At the ωB97M-V/SMD//B3LYP-D4 with no outer waters level, [TaO(C₂H₄NO₂)(OH)₄]²⁻(aq) (distorted octahedral, singlet, ligand bound by 1 amine N; ligand, in any protonation state: glycinate) shows a Wiberg bond index (WBI) for Ta–N(amine) of 0.22, a Ta–oxo bond order (Wiberg) of 1.57, a minimum tantalum–hydroxide Wiberg bond index of 0.61 and a Ta–OH Wiberg bond order (highest value) of 0.79.